Calculated properties

We ran r²SCAN+D3(BJ) on Br incorporated on the Te sublattice (next to 3 Cd and 1 Mg) in trigonal Mg3Cd3S4Te2 (space group P3m1) (1/8 substitution) (remark: doubtful) and found that its substitution energy E_sub is -0.02 eV.
We ran r²SCAN+rVV10 on monoclinic Ca5Ag (space group C2/m) (remark: doubtful: it includes the strain energy of another functional's geometry) and found that its formation enthalpy is -0.06 eV atom⁻¹.
When a neutral Hf monovacancy (site 2 of 3) in a sheet of Hf3TiS5Se3 (relative to the pure elements, supercell of 36 atoms) is calculated with DFT (PBEsol), the E_f is 7.02 eV.
We ran HSE06 hybrid DFT on Ti6Al2C (space group Fm-3m) (remark: doubtful: it includes the strain energy of another functional's geometry) and found that its formation enthalpy is -0.47 eV atom⁻¹.